Computed values

Formula	Symmetry	Functional	Result
Ge5Si11	P1, No. 1	r2SCAN	energy of formation 0.01 eV per atom
GaAgTeSe	I212121, No. 24	r2SCAN+rVV10 shifted to the HSE06 gap	computed onset above band gap 0.09 eV; onset of direct absorption at 10 per μm 2.50 eV; direct absorption at 589 nm 5.3 per μm; efficiency of an ideal solar cell 0.5 μm thick by direct absorption 30.2 %